Calculated properties

formula & functional & remark & n-SBH [eV] & p-SBH [eV] \\
\hline
AlN (0001) contacted by Rh$_2$Ge & r²SCAN with HSE06 band edges & this method failed its lab check & 2.54 & 3.07 \\